DFT results

HSE06+D3 predicts that ordered As₂Te₁.₅S₁.₅ [Pmc2₁] has a net magnetic moment μ of 0.00 Bohr magnetons per atom.
HSE06 gives Al₁₀Si₂O₁₉ [Pm] a theoretical minimum direct band gap of 5.80 eV.
HSE06 predicts that Nb₂Ti₂BaO₆ [P4/mmm] has a ΔE_f of -2.73 eV atom⁻¹.
r2SCAN, averaged at 300 K, over all directions predicts that cubic perovskite strontium tin oxide has an average effective mass of holes of 1.88 m0.